Yb2RuH6 (Fm-3m): calculated and measured properties

Density: calculated: r2SCAN 8.32 g/cm³; r2SCAN+rVV10 8.46 g/cm³ | lab: 7.68 g/cm³ (H6RuSr2 type)
Lattice constant a: calculated: r2SCAN 7.03 Å | lab: 7.248 Å (H6RuSr2 type, X-ray diffraction)